First-principles data

* Ag₂Al₈Cu₃ (space group Cmmm), (110) face, 13.7-Å-thick slab: r2SCAN electron work function 4.34 eV
* Ni₂PtRh (space group I4̄m2), (100) face, 7.3-Å-thick slab: r2SCAN electron work function 5.01 eV
* CoMoV₂ (space group Fm3̄m), neutral cobalt-site vacancy, periodic cell with 32 atoms: r2SCAN+rVV10 density of states N(E) averaged over approximately E_F ± 0.4 eV 0.828 states/eV per atom, degree of spin polarisation around E_F 32.24 %, net magnetic moment of the simulation cell (spin only) 6.107 Bohr magnetons, largest single-site spin moment (m_max) 1.344 Bohr magnetons
* Sr2MnO3F (space group P4/nmm): optB88-vdW (remark: not the ground state) density of states N(E) averaged over approximately E_F ± 0.4 eV 0.161 states/eV per atom, degree of spin polarisation around E_F 94.04 %, largest single-site spin moment (m_max) 3.424 Bohr magnetons
* Ga₃RhSr (space group I4mm), (100) face, 6.5-Å-thick slab: rev-vdW-DF2 calculated band gap 0.00 eV
* LaSi₂SrZn₂ (space group P3̄m1), (112̄0) face, 10.5-Å-thick slab: WC surface energy 1.40 J/m^2
* AlCo₄W (space group P3̄m1), (101̄0) face, 8.0-Å-thick slab: HSE06 density of states N(E) averaged over approximately E_F ± 0.2 eV 0.257 states/eV per atom, degree of spin polarisation around E_F 10.68 %, largest single-site spin moment (m_max) 2.203 Bohr magnetons
* ZnTe (space group P6422), (11-20) surface, 5.0 Å film: r2SCAN electron affinity (EA) 3.70 eV [measured: ZnTe (zincblende, F-43m): electron affinity 3.53 eV (300 K)]
* CdZnO2 (space group Cmmm), Al substituting for Cd, 1 in 8: r2SCAN ΔE_sub -4.36 eV
* CuSiSr₂ (space group R3m), neutral silicon-site vacancy, 28 atoms per supercell, pure elements as reference: optB88-vdW (remark: doubtful: it includes the strain energy of another functional's geometry) formation energy E_f 2.16 eV
* LiLuS2 (space group I41/amd), (001) surface, 8.1 Å film: r2SCAN electron affinity (EA) 3.02 eV
* BiIrS (space group Pca2₁), (100) face, 6.1-Å-thick slab: HISS+SOC (remark: doubtful: it includes the strain energy of another functional's geometry) surface energy 0.98 J/m^2